DFT results

- tetragonal K$_{2}$NaMnF$_{6}$ in P4/mnc: r2SCAN+U volumetric mass density 3.16 g/cm3, E$_{compound}$ − E$_{competing}$ phases -31 meV atom⁻¹
- monoclinic KGd$_{5}$S$_{6}$ in C2/m: r2SCAN volumetric mass density 6.18 g/cm3, E$_{compound}$ − E$_{competing}$ phases 46 meV atom⁻¹, atomisation energy per atom 5.41 eV atom⁻¹, DOS at the Fermi level 0.45 per eV per atom
- TlAgSe in P-62m: r2SCAN+rVV10 volumetric mass density 9.06 g/cm3, E$_{compound}$ − E$_{competing}$ phases 71 meV atom⁻¹, atomisation energy per atom 2.97 eV atom⁻¹, DOS at the Fermi level 0.07 per eV per atom [lab value: TlAgSe (TiNiSi type, Pnma): density = 8.93 g/cm³ (X-ray diffraction)]
- monoclinic NaMgCd$_{3}$P$_{3}$ in P2$_{1}$/m: r2SCAN volumetric mass density 4.42 g/cm3, E$_{compound}$ − E$_{competing}$ phases 0 meV atom⁻¹, atomisation energy per atom 2.43 eV atom⁻¹
- tetragonal dicesium uranium hexabromide in I4/mmm: r2SCAN+rVV10 volumetric mass density 4.91 g/cm3, E$_{compound}$ − E$_{competing}$ phases 37 meV atom⁻¹, atomisation energy per atom 3.71 eV atom⁻¹
- tetragonal Cu$_{2}$MnGa in P4/nmm: r2SCAN+rVV10 volumetric mass density 8.14 g/cm3, E$_{compound}$ − E$_{competing}$ phases 50 meV atom⁻¹, atomisation energy per atom 3.81 eV atom⁻¹, DOS at the Fermi level 0.37 per eV per atom
- monoclinic oxygen in C2/m: r2SCAN+D4 volumetric mass density 1.81 g/cm3, E$_{compound}$ − E$_{competing}$ phases -66 meV atom⁻¹ [lab value: O2 (solid): density = 1.542 g/cm³ (4.2 K)]
- triclinic Li$_{5}$Tl$_{3}$Br$_{12}$ in P1: r2SCAN+rVV10 volumetric mass density 4.98 g/cm3, E$_{compound}$ − E$_{competing}$ phases 32 meV atom⁻¹, atomisation energy per atom 2.81 eV atom⁻¹
- cubic ScCu$_{4}$In in F$\bar{4}$3m: PBE volumetric mass density 7.70 g/cm3, E$_{compound}$ − E$_{competing}$ phases -55 meV atom⁻¹, atomisation energy per atom 3.69 eV atom⁻¹, DOS at the Fermi level 0.08 per eV per atom
- rhombohedral arsenious oxide in R3m: rev-vdW-DF2 volumetric mass density 3.62 g/cm3 [lab value: As2O3 (cubic, Fd-3m): density = 3.87 g/cm³]
- TiNi2 in I4/mmm: r2SCAN volumetric mass density 7.52 g/cm3, E$_{compound}$ − E$_{competing}$ phases 68 meV atom⁻¹, atomisation energy per atom 5.04 eV atom⁻¹, DOS at the Fermi level 0.78 per eV per atom
- Hf2W2Os3 in I4/mmm: r2SCAN volumetric mass density 18.74 g/cm3, E$_{compound}$ − E$_{competing}$ phases 196 meV atom⁻¹, atomisation energy per atom 7.83 eV atom⁻¹, DOS at the Fermi level 0.64 per eV per atom